{"formula": "tetragonal PbTi2SnO6", "sg": "P4mm", "xc": "G0W0@r²SCAN (with r²SCAN's spin-orbit coupling added)", "calculated direct QP gap (G₀W₀+SOC) [eV]": 3.36, "calculated minimum direct gap minus fundamental gap from G0W0 with spin-orbit coupling [eV]": 0.76}
{"formula": "orthorhombic BaGaF5", "sg": "P2_12_12_1", "xc": "r²SCAN", "ionisation energy of a hydrogen-like donor [meV]": 212.4, "hydrogenic donor radius [Å]": 4.6, "static dielectric constant for point-charge screening": 9.0}
{"formula": "orthorhombic Sc5Si2Sb2", "sg": "Cmce", "xc": "r²SCAN+rVV10", "volume [Å³ per atom]": 21.3}
{"formula": "tetragonal Hf2Zr6Pd3Ag", "sg": "P4/mmm", "xc": "r²SCAN", "specific surface energy of the easiest face in its most favourable termination [J m⁻²]": 1.12, "work function ϕ of the energetically favoured termination of the easiest-to-form crystal face [eV]": 3.99}
{"formula": "rhombohedral Nd2Zn15Ge2", "sg": "R-3m", "xc": "PBEsol", "rigidity modulus [GPa]": 47, "Young's modulus E [GPa]": 121}
{"formula": "cubic HfZn", "sg": "Pm-3m", "xc": "r²SCAN+rVV10", "ρ_calc [g/cm³]": 11.62, "E_hull (compound itself excluded from the hull) [meV/atom]": 10, "cohesive energy [eV/atom]": 4.43, "density of states at the Fermi level [per eV per atom]": 0.22}
{"formula": "monoclinic La28Pd11Ga", "sg": "Cm", "case": "isolated Ga impurity", "xc": "r²SCAN", "dopant solution energy [eV]": -1.30, "dissolution energy per dopant atom at saturation [eV]": 0.20, "dopant relaxation volume [Å^3]": 6.8, "binding energy E_bind between a dopant atom and a vacancy [eV]": 0.02}
{"formula": "rhombohedral Ge4Sb2Te7", "xc": "r²SCAN+D4", "bulk modulus B [GPa]": 37}
{"formula": "tetragonal Mg3Rh4Al", "sg": "P4/mmm", "xc": "r²SCAN", "ΔH_f [eV/atom]": -0.67}
{"formula": "triclinic Ca3CuNi4(SO4)8", "sg": "P-1", "xc": "r²SCAN+U", "rigidity modulus [GPa]": 38, "Young's modulus E [GPa]": 96}
{"formula": "rhombohedral Al4C3", "xc": "r²SCAN's bands and phonons, by Fröhlich's formula", "larger of the electron and hole Fröhlich coupling constants, using r2SCAN phonons": 1.2}
{"formula": "rhombohedral ScGa(BO3)2", "sg": "R-3", "xc": "r²SCAN", "ε_∞": 3.57, "wavenumber of the lowest optical phonon at the Γ point [cm⁻¹]": 211, "max. Gamma-point phonon frequency (incl. LO/TO splitting) [cm⁻¹]": 1402}
{"formula": "triclinic Pd13B2", "sg": "P-1", "xc": "the RPA on formation and cohesion (on r²SCAN's orbitals)", "RPA formation energy [eV/atom]": -0.16, "RPA cohesive energy [eV/atom]": 4.01}
{"formula": "CsCuPdSe5", "sg": "P21/m", "xc": "HSE06", "calculated smallest direct band-gap energy E_g,dir [eV]": 1.82}
{"formula": "BiInS", "sg": "C2/m", "xc": "HSE06", "calculated bandgap energy [eV]": 0.78}
{"formula": "Ga4SnSb2Te", "sg": "I-42m", "xc": "r²SCAN", "volume [Å³ per atom]": 29.4}
{"formula": "tetragonal GaOF", "sg": "P4_12_12", "xc": "r²SCAN", "bulk modulus B [GPa]": 93}
{"formula": "tetragonal Pt8Te(211) surface", "sg": "I4/mmm", "xc": "r²SCAN", "workfunction [eV]": 5.10}
{"formula": "rhombohedral NiTe(0001) surface", "sg": "R-3m", "xc": "BEEF-vdW, on RPBE's structures", "adsorption energy ΔE_O calculated with the BEEF-vdW functional [eV]": 2.42, "BEEF-vdW-computed energy of adsorption for OOH [eV]": 4.00, "BEEF-vdW adsorption energy difference E_ads(O) − E_ads(OOH) [eV]": -1.58}
{"formula": "Ba3SiO5", "sg": "I4/mcm", "xc": "a search for hops corrected in HSE06 (with a learned potential, which alone relaxed some or all structures)", "HSE06 hydrogen interstitial migration energy for three-dimensional diffusion [eV]": 1.081}
{"formula": "tetragonal MoNi8", "sg": "I4/mmm", "xc": "r²SCAN", "site magnetic moment (max.) [μB]": 0.35, "magnetization [T]": 0.21, "magnitude of the spin polarisation of the Fermi-level density of states [%]": 53, "energy by which FM order is favored over the best competing order [meV per magnetic atom]": 10}
{"formula": "cinnabar-type HgSe", "case": "Tl-on-Hg substitution (TlHg)", "xc": "the study of a defect (r²SCAN+rVV10, against HSE06's band edges)", "E_form (mid-gap Fermi level, growth conditions favoring the defect) [eV]": 0.31}
{"formula": "rhombohedral ScHfN2", "sg": "R-3m", "case": "neutral vacancy on the N sublattice (VN)", "xc": "r²SCAN with the RPA's correction", "energy to create a vacancy of the most electronegative constituent (RPA-corrected) [eV]": 4.33}
{"formula": "tetragonal BiGa3Te2", "sg": "I4/mmm", "xc": "r²SCAN+rVV10", "volume [Å³ per atom]": 25.1}